ωB97X-D3(BJ) predicts that gaseous ZrCp (name: (cyclopentadienyl)zirconium) (remark: a ground state's spin is unsure) has a Zr-C distance (center to ligand) of 2.413 Å.
PBE0-D3(BJ) gives gaseous Zr(nPr)(NMe2)3 a Zr-C distance (centre to ligand) of 2.272 Å, a Zr-N distance (centre to ligand) of 2.036 Å, an intrinsic atomic orbital charge on the central Zr of 1.35 e and a Bader charge on the central Zr of 2.32 e.
PBE0-D3(BJ) gives gaseous Zr(tBu)(OMe)3 a Zr-C distance (centre to ligand) of 2.249 Å, a Zr-O distance (centre to ligand) of 1.924 Å, an intrinsic atomic orbital charge on the central Zr of 1.52 e and a Bader charge on the central Zr of 2.49 e.
ωB97X-D3(BJ) predicts that gaseous ZrMeF⁻ (doublet, anion of: fluoro(methyl)zirconium) has a Zr-C distance of 2.250 Å, a Zr-F distance of 1.960 Å and a C-Zr-F angle of 132 degrees.
PBE0-D3(BJ) gives gaseous Zr(tBu)4 a Zr-C distance (centre to ligand) of 2.256 Å, an intrinsic atomic orbital charge on the central Zr of 1.39 e and a Bader charge on the central Zr of 2.12 e.
ωB97X-D3(BJ) predicts that gaseous ZrEtCl3⁻ (doublet, anion of: trichloro(ethyl)zirconium) has a Zr-C distance (center to ligand) of 2.255 Å, a Zr-Cl distance (center to ligand) of 2.444 Å, a smallest C-Zr-Cl angle of 95 degrees, a largest C-Zr-Cl angle of 126 degrees, a smallest Cl-Zr-Cl angle of 104 degrees and a largest Cl-Zr-Cl angle of 135 degrees.
ωB97X-D3(BJ) predicts that gaseous ZrMeCl3⁺ (doublet, cation of: trichloro(methyl)zirconium) has a Zr-C distance of 2.513 Å, a Zr-Cl distance (center to ligand) of 2.267 Å, a C-Zr-Cl angle of 105 degrees and a Cl-Zr-Cl angle of 114 degrees.
ωB97X-D3(BJ) gives gaseous ZrEtCl3 (name: trichloro(ethyl)zirconium) a Zr-C distance (center to ligand) of 2.166 Å, a Zr-Cl distance (center to ligand) of 2.333 Å, a C-Zr-Cl angle of 105 degrees, a smallest Cl-Zr-Cl angle of 113 degrees and a largest Cl-Zr-Cl angle of 114 degrees.
PBE0-D3(BJ) gives gaseous Zr(tBu)Cl3 a Zr-C distance (centre to ligand) of 2.179 Å, a Zr-Cl distance (centre to ligand) of 2.339 Å, an intrinsic atomic orbital charge on the central Zr of 1.29 e and a Bader charge on the central Zr of 2.27 e.
PBE0-D3(BJ) gives gaseous ZrMeCl3 a Zr-C distance (centre to ligand) of 2.174 Å, a Zr-Cl distance (centre to ligand) of 2.329 Å, an intrinsic atomic orbital charge on the central Zr of 1.33 e and a Bader charge on the central Zr of 2.32 e.
ωB97X-D3(BJ) predicts that the gas-phase ligand-exchange reaction ZrCl$_4$ + Al(C$_2$H$_5$)$_3$ → Zr(C$_2$H$_5$)Cl$_3$ + Al(C$_2$H$_5$)$_2$Cl has a Zr-C distance (new bond in the first product) of 2.15 Å, a Zr-C Mayer bond order (new bond in the first product) of 1.04, a Hirshfeld charge on the Zr in the first product of 0.61 e, a Al-Cl distance (new bond in the second product) of 2.11 Å, a Al-Cl Mayer bond order (new bond in the second product) of 1.14 and a Hirshfeld charge on the Al in the second product of 0.56 e.